amorphous SiO₂ with 4.1×10¹⁴ OH/cm², reaction O-H* + ZnEt2 → O-ZnEt* + C2H6 (ZnEt2 = diethylzinc) at a full inhibitor layer of (dimethylamino)trimethylsilane (bound by SiMe3(NMe2) + H* → SiC3H9* + C2H7N; 2.8 per nm²), less one molecule per cell,, 1.45 nm² cell
functional: r2SCAN+rVV10
remark: not checked against measurements; one patch of a glass that a learned potential made; the slab has a lower form
transition-state energy relative to the separated reactants: 0.16 eV
activation barrier from the adsorbed state: 0.94 eV
reaction energy with the products still adsorbed, referenced to the separated reactants: -1.70 eV
overall reaction energy, separated reactants to separated products: -1.35 eV